Calculated properties

DFT-HSE06 gives CuAgAu2Ga4O8 [C2/m, No. 12] an E_mix (ref. AgAu3Ga4O8 and Cu3AgGa4O8, both R-3m) of 0.258 meV per atom.
HISS predicts that the (111) face of Ni6In2C (nickel indium carbide) [Fm-3m, No. 225] (4.3 Å film) (remark: doubtful: it includes the strain energy of another functional's geometry) has a specific surface energy of 1.69 J m-2.
DFT-PBEsol predicts that Mg2ZnAl3Sb3Te3 [Cm, No. 8] has a calculated density of 4.295 g/cm³, an average nearest-neighbor distance ⟨dNN⟩ of 2.674 angstrom, an a-axis length of 7.615 angstrom, a b-axis lattice constant of 13.20 angstrom, a cell parameter along the c axis of 7.686 angstrom and a β angle of the conventional unit cell of 109.3 degrees.
DFT-r2SCAN predicts that the (100) face of KCuO2 (potassium copper oxide) [Cmcm, No. 63] (6.7 Å film) has an ionization potential (IP) of 3.97 eV.
DFT-r2SCAN predicts that Sc substituting for Ru in L12 NbRu3 [Pm-3m] (1 in 24) has a density of states within about 0.4 eV of the Fermi energy of 1.052 states/eV per atom.
DFT-HSE06 gives a neutral vacant O site (site 1 of 4) in ZrVO4 (zirconium vanadium oxide) [C2/m, No. 12] (36-atom cell) an average outward relaxation of the first-neighbor shell around the defect of 0.217 angstrom and a largest displacement of a host atom of 0.371 angstrom.
DFT (LDA) predicts that a Sb atom occupying an As lattice site in Ni5As (nickel arsenide) [C2/m, No. 12] (1 in 6) (remark: doubtful: it includes the strain energy of another functional's geometry) has an energy of substitution of 0.62 eV.
EAM (force field) gives the (110) face of Co-Pt-Ni compound Co4Pt5Ni [P4/mmm, No. 123] (3.8 Å film) a specific surface energy of 2.64 J m-2.
DFT-PBEsol predicts that Sr2AuAsO6 [C2/m, No. 12] has a cell volume per atom of 13.3 A^3/atom.
PET-MAD-S 1.6 (machine-learned potential) gives a N atom occupying a C lattice site in HfZrCS [P-6m2, No. 187] (1 in 8) an energy of substitution of -1.24 eV.
rVV10 predicts that a Se atom occupying a S lattice site (site 2 of 3) in NbW2S3Te3 [Cm, No. 8] (1 in 9) has a density of states within about 0.4 eV of the Fermi energy of 0.371 states/eV per atom.
DFT-r2SCAN gives Cs2SrSn2S4 (cesium strontium tin sulfide) [C2/m, No. 12] a conduction-band effective mass of 0.45 m0.
DFT (LDA) gives Mn6Ge2P [P-62m, No. 189] (remark: doubtful: the result may owe much to the strain of another method's geometry) a density of states within about 0.2 eV of the Fermi energy of 0.914 states/eV per atom, a near-EF spin polarization of -35.76 % and a maximum atom-resolved spin moment of 3.098 μB.
DFT-r2SCAN predicts that the (001) surface of NiGe [P4/nmm] (9.6 Å film) (remark: doubtful: the k-mesh, or the interpolation on it, may be too coarse) has a work function of 4.72 eV.
GAM gives a nanosheet of Hf2ZrSn2S10 (hafnium zirconium tin sulfide) [Cm, No. 8] (1 layer) an ionization potential (IP) of 6.70 eV.
PET-MAD-S 1.6 (machine-learned potential) predicts that the Au-Cu-In compound AuCu2In4 [C2/m, No. 12] has a bulk modulus B0 of 72 GPa.
DFT-PBEsol gives the (110) face of TiRuO3 (titanium ruthenium oxide) [P21/m, No. 11] (10.8 Å film) a specific surface energy of 1.11 J m-2.
DFT-HSE06 gives a neutral vacant Si site (site 2 of 6) in Si6CGe5 [Pm, No. 6] (24-atom cell, from the pure elements) (remark: doubtful: it includes the strain energy of another functional's geometry) a formation enthalpy of 2.78 eV.
DFT-r2SCAN gives SrSe3 (strontium selenide) [P-421m, No. 113] a cell volume per atom of 26.3 A^3/atom.
SOGGA11 predicts that a vanadium atom occupying a Ti lattice site in HfTiN2O [I4mm, No. 107] (1 in 5) (remark: doubtful: the moment doesn't fit the electron count, so bands are partly filled on this k-mesh) has a net μ_spin per cell of 0.778 μB and a maximum atom-resolved spin moment of 0.597 μB.
rMS-RPBEl gives SnGeSiC7 [Cm, No. 8] (remark: doubtful: it includes the strain energy of another functional's geometry) an E_mix (ref. SnGeSi8 and SnGeC8, both Cm) of -111.9 meV per atom.
PBEsol+D3(BJ) predicts that Li6BiSb [C2/m] has a calculated bandgap of 1.15 eV.
mBEEF gives the (110) face of FrK2As (francium potassium arsenide) [Fm-3m, No. 225] (5.9 Å film) an ionization potential (IP) of 2.05 eV.
OFR2 predicts that an As atom occupying a N lattice site (next to 3 Ta and 2 Y) in YTa2N4 (yttrium tantalum nitride) [Cmcm, No. 63] (1 in 24) has a density of states within about 0.4 eV of the Fermi energy of 0.180 states/eV per atom.
BLYP+U predicts that PrMn2Ge2 (praseodymium manganese germanide) [I4/mmm, No. 139] has a net magnetic moment μ of 1.21 μ_B/atom. Experimentally, PrMn2Ge2 (I4/mmm) has a saturation moment per atom of 1.18 μB (single crystal, 0 K, magnetization).
r2SCAN+SOC predicts that the (010) surface of Sc2GaAlN4 [C2/m] (6.1 Å film) (remark: doubtful: it includes the strain energy of another functional's geometry) has a specific surface energy of 2.36 J m-2.
MACE-MPA-0 (machine-learned potential) predicts that a Hf atom occupying a Ti lattice site in Ti-Rh-In compound Ti3Rh2In3 [P-62m, No. 189] (1 in 9) has an energy of substitution of -0.13 eV.
OFR2 gives the Mo-Pt-Ag compound MoPt2Ag [P4/mmm, No. 123] (remark: doubtful: it includes the strain energy of another functional's geometry) an enthalpy of formation of -0.24 eV/atom.
r2SCANh predicts that Pt substituting for Ir in Ca2IrNiO6 [C2/m] (1 in 4) has a calculated max. energy gap near EF of 0.273 eV, a calculated energy gap between occupied and unoccupied states of 0.215 eV, a net μ_spin per cell of 13 μB and a maximum atom-resolved spin moment of 1.736 μB.
DFT (LDA) predicts that a neutral Sb-on-Se antisite in AgCu2SbSe4 [I-42m] (32-atom cell) has a density of states within about 0.4 eV of the Fermi energy of 0.355 states/eV per atom.
PET-OMat-S (machine-learned potential) gives Ca6SeTe2S3 [C2, No. 5] a bulk modulus B0 of 47 GPa.
DFT-PBEsol predicts that the (110) face of YbCeSe3 (ytterbium cerium selenide) [Cmcm, No. 63] (11.4 Å film) (remark: doubtful) has a density of states within about 0.2 eV of the Fermi energy of 4.561 states/eV per atom.